compound  method  remark  result
Pmmn Cu3Sn(021) on F-43m SiC(110)  r2SCAN+rVV10  this method failed a lab check: work of separation  ideal work of separation 2.32 J/m2
Ir(110) on a MgO(100) substrate, lattice match 2  r2SCAN+rVV10  this method failed a lab check: work of separation  ideal work of separation 1.25 J/m2
BaSnO3(110) on a MgWO4(110) substrate  r2SCAN+rVV10  -  ideal work of separation 1.39 J/m2; minimum distance across the interface d_min 1.90 Å; interfacial dipole -0.391 eV
PbF2(110) on a HfS3(001) substrate  r2SCAN+rVV10  -  ideal work of separation 0.245 J/m2; minimum distance across the interface d_min 3.35 Å; interfacial dipole 0.0352 eV
NaBr(100) on a BaS3(001) substrate, lattice match 2  r2SCAN+rVV10  -  ideal work of separation 0.174 J/m2; minimum distance across the interface d_min 3.05 Å; interfacial dipole -0.222 eV
ZnWO4(010) on a SnO2(100) substrate, lattice match 2  r2SCAN+rVV10  -  ideal work of separation 0.890 J/m2; minimum distance across the interface d_min 1.94 Å; interfacial dipole -1.08 eV
Fm-3m SrTe(100) on P213 OsSi(100)  r2SCAN+rVV10  -  ideal work of separation 1.61 J/m2; minimum distance across the interface d_min 2.71 Å; interfacial dipole -1.11 eV
Ar(110) on a cubic ZnS(110) substrate  r2SCAN+rVV10  -  ideal work of separation 0.176 J/m2; minimum distance across the interface d_min 3.21 Å; interfacial dipole -0.416 eV
LiI(100) on a cubic SrZrO3(100) substrate, lattice match 3  r2SCAN+rVV10  -  ideal work of separation 0.695 J/m2; minimum distance across the interface d_min 1.78 Å; interfacial dipole 1.86 eV
Ge(110) on a P(010) substrate  r2SCAN+rVV10  -  ideal work of separation 0.469 J/m2; minimum distance across the interface d_min 2.42 Å; interfacial dipole 0.160 eV
MgB7(011) on a Ba2PbO4(110) substrate  r2SCAN+rVV10  -  ideal work of separation 2.72 J/m2; minimum distance across the interface d_min 1.47 Å; interfacial dipole 0.948 eV
YN(100) on a RbLaO2(10-14) substrate  r2SCAN+rVV10  -  ideal work of separation 0.632 J/m2; minimum distance across the interface d_min 2.40 Å; interfacial dipole 1.55 eV
Ta(110)/rhombohedral perovskite-structured LaAlO3(11−20) interface  r2SCAN+rVV10  this method failed a lab check: a work of adhesion's change between two substrates  ideal work of separation 2.05 J/m2; W_adh (upper limit 2 × metal surface energy) 2.05 J/m2; Young's contact angle 106 °
Pt(001)/ZrO2-terminated cubic perovskite-structured BaZrO3(001) interface  r2SCAN+rVV10  this method failed a lab check: a work of adhesion's change between two substrates  ideal work of separation 1.60 J/m2; W_adh (upper limit 2 × metal surface energy) 1.60 J/m2; Young's contact angle 111 °
PaAs(100) on a Pt2Si(112) substrate  r2SCAN+rVV10  -  ideal work of separation 2.46 J/m2; minimum distance across the interface d_min 2.50 Å; Φ(PaAs) − Φ(Pt2Si) -2.01 eV
Pd4Se(001) on a MgS(100) substrate  r2SCAN+rVV10  this method failed a lab check: work of separation  ideal work of separation 1.61 J/m2